Simulation summary

| formula | functional | d_min(adatom–Co) at the saddle point of the lowest-energy hopping path [Å] | transition-state height above the clean surface's topmost atom, for the lowest-barrier hop [Å] | Bader charge at the saddle point of the lowest-barrier hop [e] | magnitude of the adatom's Hirshfeld spin moment at the transition state of the lowest-barrier hop [Bohr magnetons] |
|---|---|---|---|---|---|
| Zr monomer on Co(0001) | RPBE | 2.33 | 1.87 | 1.01 | 0.85 |